- anatase TiO2 with 4 Zn for Ti and 8 Ta for Ti in 12 formula units, lowest arrangement found, stress-free, space group P-1: r2SCAN+rVV10 (remark: not checked against measurements) shortest lattice parameter 3.857 Å, intermediate unit-cell length 3.876 Å, maximum cell edge length, max(a, b, c) 10.206 Å, formula-unit volume 38.13 Å³, maximum ionic displacement relative to the ideal sites 0.29 Å
- B-doped anatase TiO2 (3 B substituting for Ti and 1 interstitial B per 12 formula units), relaxed to zero stress, lowest-energy configuration sampled, SG P1: r2SCAN+rVV10 (remark: not checked against measurements) shortest lattice parameter 3.747 Å, intermediate unit-cell length 3.790 Å, maximum cell edge length, max(a, b, c) 9.744 Å, formula-unit volume 34.58 Å³, maximum ionic displacement relative to the ideal sites 1.29 Å